| crystal | case | theory | remark | surface stress f along the 6.17 Å cell axis (f > 0 for tension) [N/m] | surface stress f_⊥ (perpendicular to the 6.17 Å cell edge, positive for tension) [N/m] | magnitude of the surface shear stress along the 6.17 Å cell edge [N/m] |
|---|---|---|---|---|---|---|
| a free-standing (110) film of 10 cation layers cut from zinc blende (F-43m) AlN | indexed on a 4.4 × 4.4 × 4.4 Å cell, 2×2 cell, with 5 H2O taken up on each face per 54 Å² cell | r2SCAN+rVV10 | not checked against measurements | 1.18 | -0.16 | 0.00 |